Calculated properties

Within r²SCAN, Si in place of C close to the boundary between the SiO2 film and the 4H-SiC(1-100) substrate (2.1 Å into the 4H-SiC from interface 2, at a site bonded to 4 Si) (remark: one site in one model; shallow levels aren't counted; includes a wider rearrangement of the stack; its depth differs with its charge) is found to have a lowest-formation-energy charge state with the Fermi level at the valence band edge of 4H-SiC of 2 e and a defect charge state with the Fermi level at the conduction band edge of 4H-SiC of 0.00 e.